DFT results

Task: estimate the r²SCAN+SOC result for Sb substituting for Ge (site 4 of 7) in SnGe5 (Pmm2) (1 in 20).
Answer: D(E) averaged from about 0.4 eV below to about 0.4 eV above EF 0.193 states/eV per atom